## BPSG with an atomic ratio B:P:Si = 3:2:14 (modeled as Si$_{28}$B$_6$P$_4$O$_{75}$), reaction B-O + CH3OH → B-OCH3 + H-O of one molecule with one B-O bond, one B–O site (1.38 Å) chosen for a low transition state, B attacked and bonded to 3 O, O leaving and bonded to 1 B and 1 Si at 127° to the bond, measured in the product
r2SCAN+rVV10 results
remark: the glass is a bond-switching model
distance from the attacked B to the leaving O: 2.75 Å
distance from the attacked B to the molecule's O: 1.35 Å
distance from the molecule's O to the transferred H: 3.98 Å
distance from the leaving O to the transferred H: 0.97 Å

## Si$_{30}$B$_8$O$_{72}$ glass (a borosilicate with cation ratio B:Si = 4:15), reaction B-O + H2 → B-H + H-O of one molecule with one B-O bond, unreacted molecule beside a typical bond of length 1.37 Å, where the B under attack has 3 O neighbors and the departing O has 1 B and 1 Si, at 118° to the bond
r2SCAN+rVV10 results
remark: the glass is a bond-switching model
distance from the attacked B to the leaving O: 1.36 Å
distance from the attacked B to the molecule's attacking H: 3.58 Å
distance from the molecule's attacking H to the transferred H: 0.74 Å
distance from the leaving O to the transferred H: 3.25 Å